{"compound": "beta-Ga2O3", "space_group": "C2/m", "system": "Al on Ga's site next to Li on Ga's site, charge 0, spin 1, on the Ga site with 4 O at a mean 1.84 Å and the Ga site with 6 O at a mean 2.00 Å, about C1 symmetry, nucleus: O with 3 Ga at 1.85 to 1.99 Å, 3.94 Å from the atom with the most spin", "method": "HSE06", "isotropic ¹⁷O HFCC [MHz]": -15.5, "electron–nuclear dipolar coupling constant T for ¹⁷O (A∥ = A_iso + 2T) [MHz]": -11.1, "¹⁷O nuclear quadrupole coupling e²Qq/h [MHz]": 3.60, "asymmetry parameter η": 0.06, "Voronoi atomic spin population ρ [electrons]": 0.124, "net s-electron spin within the atom's projector augmented-wave sphere [electrons]": 0.005}
{"compound": "monoclinic HfO2", "system": "Sc_Hf-V_O associate, charge 0, spin 1/2, on the O site with 3 Hf at a mean 2.08 Å, about C1 symmetry, nucleus: O with 3 Hf at 2.10 to 2.26 Å and 1 Sc at 2.23 Å, 4.43 Å from the atom with the most spin", "method": "DD-PBE0 on HSE06 geometries", "isotropic ¹⁷O HFCC [MHz]": -11.3, "electron–nuclear dipolar coupling constant T for ¹⁷O (A∥ = A_iso + 2T) [MHz]": -3.82, "¹⁷O nuclear quadrupole coupling e²Qq/h [MHz]": 1.08, "Voronoi atomic spin population ρ [electrons]": 0.055}
{"compound": "monoclinic ZrO2", "space_group": "#14", "system": "Cl_O-V_O associate, charge +2, spin 1/2, on the O site with 3 Zr at a mean 2.09 Å and the O site with 3 Zr at a mean 2.09 Å, about C1 symmetry, nucleus: O with 3 Zr at 2.10 to 2.14 Å, 4.71 Å from the atom with the most spin", "method": "r²SCAN on HSE06 geometries", "remark": "in a test radical the isotropic part was over 25% off the all-electron value", "isotropic ¹⁷O HFCC [MHz]": -7.89, "electron–nuclear dipolar coupling constant T for ¹⁷O (A∥ = A_iso + 2T) [MHz]": -3.56}
{"compound": "theta-Al2O3", "system": "Hf_Al-Mg_Al associate, charge -1, spin 1/2, on the Al site with 6 O at a mean 1.93 Å and the Al site with 6 O at a mean 1.93 Å, about C1 symmetry, nucleus: O with 3 Al at 1.78 to 1.83 Å, 3.18 Å from the atom with the most spin", "method": "PBEsol on HSE06 geometries", "isotropic ¹⁷O HFCC [MHz]": -106, "electron–nuclear dipolar coupling constant T for ¹⁷O (A∥ = A_iso + 2T) [MHz]": -8.63, "¹⁷O nuclear quadrupole coupling e²Qq/h [MHz]": 3.23, "Voronoi atomic spin population ρ [electrons]": 0.078}
{"compound": "zircon-type ZrSiO4", "system": "F_O-F_O associate, charge +1, spin 1/2, about C2 symmetry, nucleus: O with 1 Si at 1.63 Å and 2 Zr at 2.14 to 2.25 Å, 4.28 Å from the atom with the most spin, mean of 2 alike", "method": "DD-PBE0 on HSE06 geometries", "remark": "this charge is never the stable one", "isotropic ¹⁷O HFCC [MHz]": -1.02, "electron–nuclear dipolar coupling constant T for ¹⁷O (A∥ = A_iso + 2T) [MHz]": -0.15, "¹⁷O nuclear quadrupole coupling e²Qq/h [MHz]": -2.74, "Voronoi atomic spin population ρ [electrons]": 0.001}
{"compound": "hexagonal La2O3", "space_group": "P-3m1", "system": "Ge on La's site next to Si on La's site, charge +1, spin 1/2, about C1 symmetry, nucleus: O with 1 Ge at 1.80 Å and 3 La at 2.51 to 2.72 Å, 1.8 Å from the atom with the most spin, mean of 2 alike", "method": "PBEsol on HSE06 geometries", "remark": "this charge is never the stable one", "isotropic ¹⁷O HFCC [MHz]": -37.4, "electron–nuclear dipolar coupling constant T for ¹⁷O (A∥ = A_iso + 2T) [MHz]": -15.8, "¹⁷O nuclear quadrupole coupling e²Qq/h [MHz]": -4.80, "Voronoi atomic spin population ρ [electrons]": 0.099}
{"compound": "α-quartz SiO2", "space_group": "#154", "system": "Mg_Si-Na_i associate, charge 0, spin 1/2, about C1 symmetry, nucleus: O with 1 Si at 1.61 Å, 1 Mg at 1.92 Å and 1 Na at 2.43 Å, 2.34 Å from the atom with the most spin", "method": "DD-PBE0 on HSE06 geometries", "isotropic ¹⁷O HFCC [MHz]": -64.1, "electron–nuclear dipolar coupling constant T for ¹⁷O (A∥ = A_iso + 2T) [MHz]": -67.8, "¹⁷O nuclear quadrupole coupling e²Qq/h [MHz]": -6.27, "Voronoi atomic spin population ρ [electrons]": 0.411}
{"compound": "alpha-quartz GeO2", "space_group": "#152", "system": "F_O-H_i associate, charge +1, spin 1/2, about C1 symmetry, nucleus: O with 2 Ge at 1.77 to 1.78 Å, 2.42 Å from the atom with the most spin", "method": "DD-PBE0 on HSE06 geometries", "remark": "this charge is never the stable one", "isotropic ¹⁷O HFCC [MHz]": -169, "electron–nuclear dipolar coupling constant T for ¹⁷O (A∥ = A_iso + 2T) [MHz]": -14.1, "Voronoi atomic spin population ρ [electrons]": 0.114}
{"compound": "O1 Zn1", "system": "Re_Zn, charge +3, spin 1, about C3v symmetry, nucleus: O with 4 Zn at 1.90 to 2.00 Å, 4.36 Å from the atom with the most spin, mean of 6 alike", "method": "r²SCAN on HSE06 geometries", "remark": "in a test radical the isotropic part was over 25% off the all-electron value", "isotropic ¹⁷O HFCC [MHz]": -1.48, "electron–nuclear dipolar coupling constant T for ¹⁷O (A∥ = A_iso + 2T) [MHz]": -0.40}
{"compound": "HfSiO4", "space_group": "I41/amd", "system": "N on O's site next to Si on Hf's site, charge -2, spin 1/2, about C1 symmetry, nucleus: O with 2 Si at 1.64 to 1.77 Å and 1 Hf at 2.31 Å, 1.77 Å from the atom with the most spin", "method": "PBEsol on HSE06 geometries", "isotropic ¹⁷O HFCC [MHz]": -83.4, "electron–nuclear dipolar coupling constant T for ¹⁷O (A∥ = A_iso + 2T) [MHz]": -7.03, "¹⁷O nuclear quadrupole coupling e²Qq/h [MHz]": -4.26, "Voronoi atomic spin population ρ [electrons]": 0.052}
{"compound": "cubic Y2O3", "system": "Cl_O, charge 0, spin 1/2, about C1 symmetry, nucleus: O with 4 Y at 2.23 to 2.29 Å, 3.87 Å from the atom with the most spin", "method": "DD-PBE0 on HSE06 geometries", "isotropic ¹⁷O HFCC [MHz]": -13.8, "electron–nuclear dipolar coupling constant T for ¹⁷O (A∥ = A_iso + 2T) [MHz]": -2.65, "¹⁷O nuclear quadrupole coupling e²Qq/h [MHz]": -0.59, "Voronoi atomic spin population ρ [electrons]": 0.050}
{"compound": "MgO", "space_group": "Fm-3m", "system": "Ga on Mg's site next to Ga on Mg's site, charge +1, spin 1/2, about C2v symmetry, nucleus: O with 1 Ga at 2.04 Å and 5 Mg at 2.11 to 2.19 Å, 4.74 Å from the atom with the most spin, mean of 2 alike", "method": "DD-PBE0 on HSE06 geometries", "remark": "this charge is never the stable one", "isotropic ¹⁷O HFCC [MHz]": -8.58, "electron–nuclear dipolar coupling constant T for ¹⁷O (A∥ = A_iso + 2T) [MHz]": -0.47, "¹⁷O nuclear quadrupole coupling e²Qq/h [MHz]": -2.47, "Voronoi atomic spin population ρ [electrons]": 0.003}
{"compound": "HfZrO4", "space_group": "Pc", "system": "Cr on Hf's site, polar orthorhombic phase, Hf and Zr in alternate (001) planes, charge -2, spin 2, about C1 symmetry, nucleus: O with 1 Hf at 2.04 Å and 2 Zr at 2.04 to 2.14 Å, 2.66 Å from the atom with the most spin", "method": "PBEsol on HSE06 geometries", "isotropic ¹⁷O HFCC [MHz]": -6.09, "electron–nuclear dipolar coupling constant T for ¹⁷O (A∥ = A_iso + 2T) [MHz]": -0.71, "¹⁷O nuclear quadrupole coupling e²Qq/h [MHz]": 0.86, "Voronoi atomic spin population ρ [electrons]": 0.030}